Crystal	Space group	Functional	Result
Sc4NS3	Cmmm	PET-MAD-S 1.6 (machine-learned potential)	shear modulus (VRH average) 74.51 GPa; isotropic Young's modulus in the Voigt–Reuss–Hill (VRH) scheme 182.2 GPa; νH 0.223; polycrystalline longitudinal elastic wave velocity vl 7.460 km/s; aggregate shear-wave velocity VS 4.455 km/s; ΘD (elastic) 582.1 K
Zn2OS	I-42d	r2SCAN	hole effective mass mh* harmonically averaged over directions 0.551 m_e